Calculations on tetragonal Al$_2$GaIn$_2$P$_5$ (space group I$\bar{4}$m2) with r2SCAN yield a V/N of 22.4 Å³/atom.